Simulation summary

| formula | symmetry | method | result |
|---|---|---|---|
| C₁₀H₁₃Br₂N | Fdd2, No. 43 | r²SCAN+rVV10 shifted to the HSE06 gap | refractive index extrapolated to infinite wavelength 1.75; ion-clamped dielectric constant 3.07; real part of the complex refractive index at 589 nm 1.79; birefringence in the long-wavelength limit 0.141; birefringence (λ = 589 nm) 0.167; ν_d 25 |
| BaNi₂Rh | Pmmn, No. 59 | r2SCAN | reflectance dip wavelength 440 nm; reflectivity at the bottom of the spectral dip 51 % |